Simulation summary

compound & space group & method & remark & formation energy [eV per atom] \\
\hline
Na$_2$ScTiO$_4$ & P2/m, No. 10 & DFT (PBEsol) & - & -2.72 \\
InCuO & Cmme, No. 67 & DFT (PBEsol) & doubtful & -0.47 \\
LaIrGa2 & Cmcm & DFT (r2SCAN) & - & -0.83 \\
Nb$_2$NiAl$_3$ & P6$_3$/mmc, No. 194 & DFT (r2SCAN) & - & -0.59 \\
MgPd$_5$Cd$_2$ & I4/mmm, No. 139 & GAM & doubtful: it relaxed to a cell whose proportions differ from the given one's by over 8% & -0.45 \\
In$_2$HgTe$_2$ & P2$_1$/m, No. 11 & SCAN+rVV10 & doubtful: it includes the strain energy of another functional's geometry & -0.22 \\
FeMnO$_3$ & P2$_1$/m, No. 11 & DFT (PBEsol) & - & -1.35 \\
Ni3In2Se2 & R-3m & PET-OMat-S (machine-learned potential) & - & -0.33 \\
Co$_5$NiS$_8$ & F-43m, No. 216 & DFT (r2SCAN) & - & -0.53 \\
Hf$_2$TeSe & P-6m2, No. 187 & AM05 & - & -0.90 \\
Ti6CoGa2 & P-62m & hybrid DFT (HSE06) & - & -0.32 \\
Ge6SnSe8 & R-3 & DFT (LDA) & doubtful: it includes the strain energy of another functional's geometry & -0.17 \\